{"formula": "(110) tetragonal MnRuSn4 surface", "sg": "I422", "xc": "RPBE", "ΔE_C (RPBE) [eV]": 2.83}
{"formula": "monoclinic Ag2HgSiSeS3", "sg": "Cm", "xc": "r²SCAN+rVV10", "shear elastic modulus [GPa]": 15, "modulus of elasticity in tension [GPa]": 40}
{"formula": "orthorhombic CaY2Ge4O12", "sg": "Cmme", "xc": "HSE06", "theoretical energy gap [eV]": 5.23}
{"formula": "TbPdIn", "sg": "P-62m", "xc": "r2SCAN", "B0 [GPa]": 96}
{"formula": "monoclinic ScHf5N6", "sg": "C2/m", "case": "B in an interstitial position", "xc": "r2SCAN", "remark": "with one N atom pushed out of its site", "B binding energy (one added atom) [eV]": -3.38, "relaxation volume Ω_rel of an interstitial boron atom [Å³]": 13.8}
{"formula": "tetragonal DyPd7Au4", "sg": "P4/mmm", "xc": "RPBE", "remark": "on (001)", "zero-charge potential calculated with the RPBE functional [V]": 0.42, "RPBE electric double-layer capacitance [μF/cm²]": 14.2}
{"formula": "monoclinic BaBi2O4", "sg": "C2/c", "xc": "r2SCAN", "density ρ [g/cc]": 6.69, "formation energy ΔEcp relative to the most competing phases [meV/atom]": 31, "atomization energy per atom [eV atom⁻¹]": 4.37}
{"formula": "Mg3GaN", "sg": "Pm-3m", "xc": "r2SCAN", "shear elastic modulus [GPa]": 59, "modulus of elasticity in tension [GPa]": 143}
{"formula": "orthorhombic La3AlO6", "sg": "Cmc21", "xc": "the study of doping limits (r²SCAN+rVV10, against HSE06's band edges)", "lowest Fermi level attainable by p-type doping, referenced to the VBM [eV]": 0.99}
{"formula": "LiAgMgI4", "sg": "I-4", "case": "(001) surface", "xc": "r2SCAN", "specific surface energy [J/m²]": 0.13}
{"formula": "cubic Mo3Ni3C", "sg": "Fd-3m", "xc": "revTPSS", "formation energy from the elements [eV atom⁻¹]": -0.10}
{"formula": "trigonal Pr2O2S", "sg": "P-3m1", "xc": "r2SCAN", "volume per atom [Å³/atom]": 19.2}
{"formula": "trigonal In2Te", "sg": "P-3m1", "xc": "r²SCAN+rVV10", "volume per atom [Å³/atom]": 30.1}
{"formula": "hexagonal LaMoGe3", "sg": "P63/mmc", "xc": "r2SCAN", "shear elastic modulus [GPa]": 76, "modulus of elasticity in tension [GPa]": 186}
{"formula": "Zr3SiO8", "sg": "I-42m", "xc": "r2SCAN", "density ρ [g/cc]": 5.53, "formation energy ΔEcp relative to the most competing phases [meV/atom]": 47, "atomization energy per atom [eV atom⁻¹]": 7.24}
{"formula": "monoclinic CdAu2GeTe2Se2", "sg": "C2", "xc": "r²SCAN+rVV10", "volume per atom [Å³/atom]": 27.7}
{"formula": "triclinic AgAl7W12O48", "sg": "P1", "case": "non-spin-polarized", "xc": "r2SCAN", "formation energy from the elements [eV atom⁻¹]": -2.45}
{"formula": "Bi2O2(TeO3)", "sg": "Aem2", "xc": "HSE06+D3", "net magnetization [μB per atom]": 0.00}
{"formula": "(201) tetragonal BaAg3Si surface", "sg": "P4/nmm", "xc": "r2SCAN", "remark": "on (201), next to Ag, Ba and Si", "r2SCAN N2* dissociation barrier [eV]": 2.10, "E_ads(dissociated N2, adjacent fragments, r2SCAN) [eV]": -0.29, "transition-state energy ETS for dissociative adsorption of N2 (r²SCAN) [eV]": 1.920}
{"formula": "Cd3Zn2TeSe4", "sg": "Imm2", "xc": "r²SCAN+rVV10", "hydrogenic donor ionization energy ED [meV]": 13.7, "effective donor Bohr radius aD [Å]": 51.3, "effective static dielectric constant seen by a point charge": 10.2}
{"formula": "triclinic Bi3SbO7", "sg": "P-1", "xc": "r2SCAN", "electron density-of-states effective mass [m₀]": 1.40, "hole density-of-states effective mass [m₀]": 5.54, "minimum energy separation to the next conduction band for states near the CBM [eV]": 0.37, "electron effective mass in the lightest direction [m₀]": 0.56, "m*e along the heaviest axis [m₀]": 1.61, "abs(Ec↑ − Ec↓) [eV]": 0.00}
{"formula": "monoclinic Ba2Sn3O8", "sg": "C2/m", "xc": "HSE06 with spin-orbit coupling where it matters, over all directions", "electron band mass [m₀]": 0.38}
{"formula": "tetragonal ScPd4Cd3", "sg": "I4/mmm", "xc": "r2SCAN", "density ρ [g/cc]": 9.88, "formation energy ΔEcp relative to the most competing phases [meV/atom]": -7, "atomization energy per atom [eV atom⁻¹]": 3.57, "DOS(EF) [per eV per atom]": 0.28}
{"formula": "MgBeTe2", "sg": "I-42d", "case": "(102) surface", "xc": "RPBE", "ΔE_H (RPBE) [eV]": 1.17}
{"formula": "tetragonal FeIn3", "sg": "P42/mnm", "xc": "r²SCAN+rVV10", "shear elastic modulus [GPa]": 31, "modulus of elasticity in tension [GPa]": 80}
{"formula": "(101) tetragonal RuO2 surface", "sg": "P42/mnm", "xc": "r2SCAN", "specific surface energy [J/m²]": 1.60}
{"formula": "orthorhombic Y3GaS6", "sg": "Cmc21", "xc": "the study of doping limits (r²SCAN, against HSE06's band edges)", "n-type doping limit below the conduction band minimum [eV]": 0.36, "lowest Fermi level attainable by p-type doping, referenced to the VBM [eV]": 0.42}
{"formula": "Cs2RbAs2Cl9", "sg": "P-3m1", "xc": "r²SCAN+rVV10", "degree of elongation of the equilibrium particle shape": 1, "flatness of the Wulff construction": 1.28, "Wulff area fraction of the main facet family [%]": 39, "weighted surface energy of the Wulff shape [J/m²]": 0.20, "E_f of a 5 nm nanoparticle [eV atom⁻¹]": -1.539, "ECS sphericity": 0.90}
{"formula": "(110) cubic Mn2In2O7 surface", "sg": "Fd-3m", "case": "on: cation", "xc": "r2SCAN", "NH3 adsorption energy (ΔE_ads) at a cationic metal or metalloid center [eV]": -1.00}
{"formula": "(001) tetragonal Ag2HgSiTe4 surface", "sg": "I-42m", "xc": "band alignment (HSE06, as a correction to r²SCAN+rVV10)", "HSE06 limiting driving force for water splitting at pH 7 on the most stable surface [eV]": -0.35}
{"formula": "(112) tetragonal TiWNi6 surface", "sg": "P4/mmm", "xc": "r2SCAN", "r2SCAN E_ads(H2S, molecular) [eV]": -1.09}
{"formula": "CsBaI3", "sg": "Cmcm", "xc": "r²SCAN+rVV10", "formation energy from the elements [eV atom⁻¹]": -1.94}